## Ca3 In1 N3 (P6₃/m, #176)
r²SCAN shifted to the HSE06 gap results
static refractive index n(0): 2.51
high-frequency dielectric constant ε∞: 6.32
index of refraction n for 589 nm light: 2.97
birefringence in the long-wavelength limit: 0.360
optical birefringence at 589 nm: 0.599
direct-transition absorption onset at α = 1 × 10⁴ cm⁻¹: 1.94 eV

## Hg1 La2 S4 (C2/m, #12)
r²SCAN+rVV10 shifted to the HSE06 gap results
static refractive index n(0): 2.38
high-frequency dielectric constant ε∞: 5.65
index of refraction n for 589 nm light: 2.51
birefringence in the long-wavelength limit: 0.283
optical birefringence at 589 nm: 0.342
V-number: 13